DFT results

DFT-HSE06 predicts that a S_{As} center (site 4 of 7) in Ga₄Al₃As₇ (space group #44) (on 1 of 14 sublattice sites) has a substitution energy of 0.79 eV.
DFT-HSE06 gives a Cd_{Au} center in Pd₂AuGa₂ (space group #127) (on 1 of 6 sublattice sites) (remark: doubtful: it includes the strain energy of another functional's geometry) a substitution energy of -0.26 eV.
DFT-r2SCAN predicts that a Ta_{Cu} center in L12-ordered Au₃Cu (on 1 of 8 sublattice sites) has a substitution energy of 0.90 eV.
MACE-MPA-0 (machine-learned potential) gives a P_{Te} center (site 2 of 4) in Pb₃Sn₂SeTe₄ (space group #8) (on 1 of 12 sublattice sites) a substitution energy of 1.34 eV.
AM05 predicts that a Cl_{Te} center (site 1 of 3) in Sr₆SeTe₅ (space group #12) (on 1 of 15 sublattice sites) (remark: doubtful: it includes the strain energy of another functional's geometry) has a substitution energy of -0.20 eV.
MACE-MPA-0 (machine-learned potential) predicts that a Ga_{Ge} center (site 3 of 3) in Co₇NiSiGe₃ (space group #6) (on 1 of 6 sublattice sites) has a substitution energy of 0.13 eV.
DFT (LDA) gives a Te_{Cl} center in K₂MgCl₂I₂ (space group #139) (on 1 of 10 sublattice sites) (remark: doubtful: it includes the strain energy of another functional's geometry) a substitution energy of 4.31 eV.
MACE-MPA-0 (machine-learned potential) gives a Pb_{In} center (site 5 of 8) in In₈PAs₇ (space group #8) (on 1 of 16 sublattice sites) a substitution energy of 0.95 eV.
DFT-PBEsol gives a Pt_{Pd} center in PdAuIn₂ (space group #123) (on 1 of 8 sublattice sites) a substitution energy of 0.26 eV.
DFT-r2SCAN predicts that a Si_{C} center in Sc₂C (space group #164) (on 1 of 9 sublattice sites) has a substitution energy of 1.95 eV.
DFT-r2SCAN gives Si substituting for Al (site 4 of 6) in Al3AsSb2 (space group Pm) (1 in 12) a substitution energy of 1.85 eV.
DFT-r2SCAN gives In substituting for Zn in La2Rh3ZnP4 (space group P-4m2) (1 in 4) (remark: doubtful) a substitution energy of 0.72 eV.
r2SCAN+SOC predicts that a Se_{P} center in HfZrAsP (space group #186) (on 1 of 8 sublattice sites) (remark: doubtful: it includes the strain energy of another functional's geometry) has a substitution energy of 0.83 eV.
PET-OMat-S (machine-learned potential) gives a Bi_{Sn} center in SnSb₂Te₄ (space group #166) (on 1 of 4 sublattice sites) (remark: doubtful: it includes the strain energy of another functional's geometry) a substitution energy of 0.49 eV.
r2SCAN+rVV10 predicts that a Pt_{Pd} center (12-fold site) in Pd₅AgSe (space group #123) (on 1 of 20 sublattice sites) has a substitution energy of 0.13 eV.
DFT-PBEsol gives an Al_{Ga} center in MgPd₂Ga (space group #194) (on 1 of 8 sublattice sites) a substitution energy of -0.28 eV.
SOGGA predicts that a Ca_{Mg} center (site 1 of 4) in Mg₉In₂Al (space group #123) (on 1 of 36 sublattice sites) has a substitution energy of -0.09 eV.
MACE-MPA-0 (machine-learned potential) gives a Sb_{Bi} center in Cu₂BiO₄ (space group #15) (on 1 of 4 sublattice sites) a substitution energy of -0.03 eV.
r2SCAN+D3(BJ) predicts that As substituting for Te (site 3 of 3) in W2Mo2S5Te3 (space group P3m1) (1 in 9) has a substitution energy of 0.43 eV.
vdW-DF-cx gives an Au_{Zn} center (site 2 of 2) in ScZn₂BiO₆ (space group #146) (on 1 of 8 sublattice sites) (remark: doubtful: it includes the strain energy of another functional's geometry) a substitution energy of 4.98 eV.
DFT-PBEsol predicts that Nb substituting for Sn in BaB2SnO6 (space group R-3) (1 in 4) has a substitution energy of -2.00 eV.
DFT-HSE06 gives an O_{N} center (site 4 of 5) in Ti₆Cr₂C₃N₅ (space group #1) (on 1 of 10 sublattice sites) (remark: doubtful: it includes the strain energy of another functional's geometry) a substitution energy of -1.55 eV.
DFT-HSE06 gives a Mn_{Cu} center in BaMgCu₂ (space group #194) (on 1 of 16 sublattice sites) a substitution energy of 0.67 eV.
SevenNet-0 (machine-learned potential) gives Nb substituting for Ta in Ta2WVS8 (space group P-6m2) (1 in 6) (remark: doubtful: it includes the strain energy of another functional's geometry) a substitution energy of 0.10 eV.